Simulation summary

gaseous Ir(CO)(PMe3), name: carbonyl(trimethylphosphine)iridium | ωB97X-D3(BJ) | Ir-C distance (center to ligand) 1.876 Å | Ir-P distance 2.326 Å | C-Ir-P angle 178 degrees
reactant complex of the gas-phase protolysis Ir(MeCp)(chd) + HCl → Ir(chd)Cl + MeCpH, singlet; MeCpH: 1-methylcyclopentadiene, chd: 1,3-cyclohexadiene | ωB97X-D3(BJ) | Ir-C distance (bond that the reaction breaks) 2.18 Å | Ir-C Mayer bond order (bond that the reaction breaks) 2.10 | H-Cl distance (bond that the reaction breaks) 1.30 Å | H-Cl Mayer bond order (bond that the reaction breaks) 0.90 | Ir-Cl distance (bond that the reaction forms) 3.83 Å | Ir-Cl Mayer bond order (bond that the reaction forms) 0.03
gaseous Ir(CO)2, name: dicarbonyliridium | ωB97X-D3(BJ) | Ir-C distance (center to ligand) 1.927 Å | C-Ir-C angle 180 degrees
transition state of the gas-phase protolysis Ir(C2H4)2Cp + HCOOH → Ir(C2H4)2(HCOO) + CpH, reaction path with 2S+1 = 1 | ωB97X-D3(BJ) | Ir-C distance (breaking bond) 2.26 Å | Ir-C Mayer bond order (breaking bond) 0.85 | H-O distance (breaking bond) 1.25 Å | H-O Mayer bond order (breaking bond) 0.43 | Ir-O distance (forming bond) 2.12 Å | Ir-O Mayer bond order (forming bond) 0.38